Computed values

* ordered Ag$_2$Te$_{0.5}$SeS$_{1.5}$ (C2/m, #12): WC (remark: doubtful: the cell and its end members may not have kept one structure) mixing enthalpy with respect to I4/m Ag$_4$TeSe$_5$ and I4/m Ag$_4$TeS$_5$ 3.960 meV/atom
* ordered Ag$_2$Te$_{0.5}$Se$_{1.5}$S (Cm, #8): WC (remark: doubtful: it includes the strain energy of another functional's geometry) mixing enthalpy with respect to I4/m Ag$_4$TeSe$_5$ and I4/m Ag$_4$TeS$_5$ 3.327 meV/atom